First-principles data

According to an estimate of Eu²⁺'s light (r2SCAN+U ΔSCF and a learned potential's force constants), BaCaSiO4 (Pnma) has an estimated Stokes shift of the Eu²⁺ emission of 0.62 eV and a predicted full width at half maximum of Eu²⁺ emission at 300 K of 310 meV.

At the an estimate of Eu²⁺'s light (r2SCAN+U ΔSCF and a learned potential's force constants) level, RbKSiF6 (F-43m) shows an estimated Stokes shift of the Eu²⁺ emission of 0.15 eV and a predicted full width at half maximum of Eu²⁺ emission at 300 K of 148 meV.

According to an estimate of Eu²⁺'s light (r2SCAN+U ΔSCF and a learned potential's force constants), KCaP (P4/nmm) has an estimated Stokes shift of the Eu²⁺ emission of 0.24 eV and a predicted full width at half maximum of Eu²⁺ emission at 300 K of 193 meV.

At the an estimate of Eu²⁺'s light (r2SCAN+U ΔSCF and a learned potential's force constants) level, chalcopyrite CaGeN2 shows an estimated Stokes shift of the Eu²⁺ emission of 0.15 eV and a predicted full width at half maximum of Eu²⁺ emission at 300 K of 155 meV.